DFT results

Crystal; Symmetry; System; Theory; Result
Rh5Pt; P4/mmm; -; LDA; density of states within about 0.2 eV of the Fermi energy 1.423 states/eV per atom
AuCu4Sb; F-43m, #216; -; r²SCAN; density of states within about 0.2 eV of the Fermi energy 0.212 states/eV per atom
K3NaN4F2; Cm, #8; -; GGA-PBEsol; "density of states within about 0.2 eV of the Fermi energy 0.440 states/eV per atom; Voigt–Reuss–Hill shear modulus 14.98 GPa; VRH Young's modulus 38.15 GPa; Poisson's ratio (Hill) 0.273; polycrystalline P-wave velocity 4.533 km s⁻¹; transverse wave speed cT in a polycrystalline solid 2.532 km s⁻¹"
Ti3Co2Cu; P4/mmm, #123; -1.5% equibiaxial strain in (001); LDA; "density of states within about 0.2 eV of the Fermi energy 1.318 states/eV per atom; largest local magnetic moment (spin contribution) 0.000 μ_B"
HfGa2; P6/mmm, #191; -; rMS-RPBEl; "density of states within about 0.2 eV of the Fermi energy 0.177 states/eV per atom; mean magnitude of the group velocity on the Fermi surface 5.190 10⁵ m/s"
Mg2NiGa3; Pmm2; -; WC; density of states within about 0.2 eV of the Fermi energy 0.345 states/eV per atom
anti-CdI2-type tantalum hemicarbide; -; -; rSCAN; density of states within about 0.2 eV of the Fermi energy 0.234 states/eV per atom
ZrVNb2N4; P3m1; on the lattice of ZrTaNb2N4; OFR2; density of states within about 0.2 eV of the Fermi energy 0.283 states/eV per atom